Simulation summary

With PBEsol, we obtain for a Mg atom occupying a Li lattice site in Li2CaZrAs4 (P4mm) (12.5% Mg-doped) a DOS near EF (about ±0.4 eV) of 0.249 states/eV per atom.
With r2SCAN+rVV10, we obtain for AuSn4Sb5 (Fmmm) a DOS near EF (about ±0.4 eV) of 0.501 states/eV per atom.
Calculations on a Bi atom occupying a Nb lattice site in cubic niobium monocarbide (1 in every 16 substituted) with HSE06 yield a DOS near EF (about ±0.4 eV) of 0.261 states/eV per atom.
With r2SCAN, we obtain for a neutral missing Bi atom in PtBi2Se (R-3m) (28-atom supercell) a DOS near EF (about ±0.4 eV) of 0.448 states/eV per atom.
Calculations on a B atom occupying a C lattice site (next to 1 Si and 3 Ti) in WTiSi3C5 (P3m1) (1 in every 20 substituted) with GAM (remark: doubtful: the cells may differ in a second way, such as a distortion that only some of them made, so their differences needn't come from the stated change) yield a DOS near EF (about ±0.4 eV) of 0.228 states/eV per atom.
Calculations on SrCu4As2 (P42/mnm) with r2SCAN+D3(BJ) yield a DOS near EF (about ±0.4 eV) of 0.220 states/eV per atom.
Calculations on a neutral Ta-on-Ru antisite defect (site 2 of 3) in Ti2Ta2Ru3Cu (R3m) (32-atom supercell) with EV93 yield a DOS near EF (about ±0.4 eV) of 0.595 states/eV per atom.
Calculations on CeSF (P4/nmm) with r2SCAN-L yield a DOS near EF (about ±0.4 eV) of 1.006 states/eV per atom, a spin polarisation of the electronic states near the Fermi level of 96.86 % and a max. atomic spin moment ms of 0.935 μB.
With r2SCAN, we obtain for a neutral missing Pt atom (8-fold site) in YPt3Ga4 (P4/mmm) (32-atom supercell) a DOS near EF (about ±0.4 eV) of 0.428 states/eV per atom.
Calculations on a Sc atom occupying a Ca lattice site in CaPt3Al2 (P6/mmm) (25% Sc-doped) with HSEsol (remark: doubtful) yield a DOS near EF (about ±0.4 eV) of 0.266 states/eV per atom.
Calculations on A15 triniobium tin with optB88-vdW yield a DOS near EF (about ±0.4 eV) of 1.182 states/eV per atom.
With PBEsol, we obtain for BaSr2Mg (P4mm) a DOS near EF (about ±0.4 eV) of 1.204 states/eV per atom.
Calculations on a neutral missing Pt atom (site 1 of 4) in Pt4SSe5Te2 (P1) (24-atom supercell) with r2SCAN+rVV10 yield a DOS near EF (about ±0.4 eV) of 0.280 states/eV per atom.
Calculations on a Zn atom occupying a Ga lattice site (next to 4 Cu, 9 Ga and 1 Sc) in ScCu5Ga7 (Cm) (1 in every 14 substituted) with SG4 yield a DOS near EF (about ±0.4 eV) of 0.261 states/eV per atom.
With BEEF-vdW, we obtain for As substituting for Fe (site 2 of 2) in 6H-BaFeO3 (P63/mmc) (1 in 6) a DOS near EF (about ±0.4 eV) of 0.222 states/eV per atom, a spin polarisation of the electronic states near the Fermi level of -90.74 %, a net magnetic moment of the simulation cell (spin only) of 17 μB and a max. atomic spin moment ms of 3.712 μB.
With PBEsol, we obtain for Ti substituting for Hf (site 2 of 3) in Hf6C5 (R-3m) (1 in 18) a DOS near EF (about ±0.4 eV) of 0.373 states/eV per atom.
Calculations on a Sr atom occupying a Rh lattice site in Ti2Rh (I4/mmm) (1 in every 9 substituted) with HSE06 yield a DOS near EF (about ±0.4 eV) of 0.501 states/eV per atom.
With r2SCAN, we obtain for a Cl atom occupying a Se lattice site in Co2AuSe4 (I41/amd) (1 in every 16 substituted) a DOS near EF (about ±0.4 eV) of 0.370 states/eV per atom.
With LDA, we obtain for a Cd atom occupying an Al lattice site in Co2Al2Si (P-3m1) (1 in every 12 substituted) a DOS near EF (about ±0.4 eV) of 0.605 states/eV per atom.
With r2SCAN, we obtain for a Bi atom occupying a Hf lattice site (next to 2 S, 1 Se and 3 Te) in Hf3S2SeTe3 (Cm) (1 in every 9 substituted) a DOS near EF (about ±0.4 eV) of 0.190 states/eV per atom.
Calculations on CsCl-type PdAl with optPBE-vdW (remark: doubtful) yield a DOS near EF (about ±0.4 eV) of 0.342 states/eV per atom.
Calculations on a Sn atom occupying a Si lattice site (site 2 of 3) in Y2RuIr3Si4 (P-4m2) (1 in every 16 substituted) with HSE12s yield a DOS near EF (about ±0.4 eV) of 0.386 states/eV per atom.
With r2SCAN, we obtain for a Fe atom occupying a Ni lattice site in NiZnGa (P42/mmc) (25% Fe-doped) a DOS near EF (about ±0.4 eV) of 0.395 states/eV per atom.
Calculations on Ta5Nb4 (Fmmm) with optB88-vdW yield a DOS near EF (about ±0.4 eV) of 1.379 states/eV per atom.